Task: estimate the PBE result for a sheet of WMoO6 (+2.4% biaxial strain in its plane) (remark: doubtful).
Answer: EA 6.5 eV

Task: estimate the WC result for a free-standing 2D crystal of ordered SnS₁.₅Se₀.₅ (remark: doubtful: the cells may differ in a second way, such as a distortion that only some of them made, so their differences needn't come from the stated change).
Answer: EA 5.5 eV